Calculations on a fluorine-on-oxygen substitution in a sheet of yttrium oxyiodide (1 in 8) with DFT-PBEsol yield a work function of 2.85 eV.
Calculations on an arsenic-on-silicon substitution in PtTiSi in Pnma, No. 62 (25% As) with DFT-r2SCAN (remark: doubtful: the moment doesn't fit the electron count, so bands are partly filled on this k-mesh) yield a net μ_spin per cell of 0.649 μ_B and a highest spin moment of any atom of 0.229 μ_B.